When TiI4 adsorbed on amorphous SiO2 with 4.1 OH per nm² (coverage 0.69 per nm², intact) is calculated with r2SCAN+rVV10 (remark: this method missed its lab check; one small patch, and a learned potential made the glass; the surface is metastable, as it has a lower form), the adsorption energy (negative if bound) is -0.81 eV.

When GaI3 adsorbed on hydroxylated α-Al2O3(0001), with 15.3 bridging OH per nm² (coverage 0.73 per nm², intact) is calculated with ωB97M-V//r2SCAN+rVV10 (remark: not checked against measurements; counts from the monomer, though the vapour can be largely dimers), the adsorption energy (negative if bound) is -1.85 eV.

We ran vdW-DF2 on hexafluoroacetylacetone (enol) adsorbed on bare Ru(0001) (associative (non-dissociative) adsorption at 0.99 nm⁻²) (remark: the same calculation in r2SCAN+rVV10 missed its lab check) and found that its adsorption energy (negative if bound) is -1.12 eV.

We ran optB88-vdW//rev-vdW-DF2 on SiH3I adsorbed on Si-terminated HfSi(210) (axes b < c < a) (remark: the same calculation in rev-vdW-DF2 missed its lab check; some starts fell apart, so it may be short-lived) and found that its adsorption energy E_ads (negative = bound) is -1.87 eV and its formation energy relative to SiH4(g), HI(g) and H2(g) is -2.54 eV.